rVV10 predicts that triclinic C$_{18}$H$_{12}$Br$_4$ (space group P$\bar{1}$) (remark: without LO-TO splitting) has a highest zone-center phonon of 3128 cm-1.
MACE-MPA-0 (machine-learned potential) predicts that Nb2Mo3 (space group R-3m) (remark: without LO-TO splitting) has a highest zone-center phonon of 235 cm-1.
PET-OMat-S (machine-learned potential) predicts that cubic intermetallic Ti$_2$CoMg (space group F$\bar{4}$3m) (remark: without LO-TO splitting) has a highest zone-center phonon of 328 cm-1.
SevenNet-0 (machine-learned potential) predicts that CaSF (space group C2/m) (remark: without LO-TO splitting) has a highest zone-center phonon of 488 cm-1.